Formula  Space group  System  Method  Remark  Result
t-PbTiO3(001) (space group P4mm) between Rh-terminated RhAl(001) electrodes in short circuit  -  monodomain ferroelectric of 17 cation planes with PbO terminations, CsCl-type RhAl epitaxially strained to it, atomically sharp interfaces, planes counted from the interface with negative bound polarization charge  r²SCAN+rVV10  not checked against measurements; the electrode is strained by up to 7.8%  out-of-plane polar displacement of cations relative to anions in cation layer 13 0.45 angstrom; out-of-plane polar displacement of cations relative to anions in cation layer 14 0.33 angstrom; out-of-plane polar displacement of cations relative to anions in cation layer 15 0.46 angstrom; out-of-plane polar displacement of cations relative to anions in cation layer 16 0.34 angstrom; out-of-plane polar displacement of cations relative to anions in cation layer 17 0.44 angstrom
substitutional nitrogen impurity (N_O) in an amorphous oxide of In and Ga in the atomic ratio 3:1  -  on a threefold-coordinated O site with In neighbors at 2.06, 2.07 and 2.10 Å in the pristine host  r2SCAN  a learned potential made the glass; not checked against measurements, and a related check on crystals missed; a single hole may be bound too weakly; one site in one model; in a larger cell the conduction band may take its electrons  E_CBM - E(0/-1) -0.41 eV; E(0/-1) - E_VBM 1.70 eV
SiO2 on Si(001) (model 3)  -  O atom (bonded to 1 H at 1.05 Å and 2 Si at 1.72 Å; bonded to the added H; 4.2 Å into the amorphous SiO2 from the interface) at interstitial H (charge +1; 4.8 Å into the amorphous SiO2 from the interface) in a stack  PBEsol ΔSCF on HSE06 geometries  atoms' shifts narrowly missed their lab check; one small model of the interface  E_B(O 1s, with defect) − E_B(O 1s, same atom without defect) 2.95 eV; initial-state term of ΔE_B(O 1s) relative to the same atom in the defect-free model 2.96 eV; final-state relaxation contribution to the O 1s BE shift vs. the same atom with no defect -0.01 eV
β-Ga2O3  C2/m  As on O's site, on the O site with 4 Ga neighbours at a mean 2.01 Å, net spin 0 μB at charge +3 and 1 μB at charge +2, in a metastable form at charge +2  DD-r²SCAN  it has rearranged away from the named sites; one charge is never the lowest (negative U); such values missed their lab check  vertical absorption energy for exciting an electron from the defect at charge +2 to the conduction band 3.43 eV